Calculated properties

Ag2AlBSe4 in I-4
functional: HSEsol
calculated bandgap: 2.26 eV

tetragonal LaCuO in P4/nmm, on the lattice of LaAuO
functional: HISS
calculated bandgap: 0.00 eV

rhombohedral In2Ga3As3P2 in R3m
functional: DFT-PBEsol
remark: doubtful: the gap is so narrow that the bands may be crossed or inverted
calculated bandgap: 0.03 eV

hexagonal Co3Si in P6_3/mmc, +2% biaxial strain in the (10-10) plane
functional: DFT-r2SCAN
calculated bandgap: 0.00 eV
expt.: unstrained Co3Si (phase not stated): band gap = 0 eV (metallic, no gap)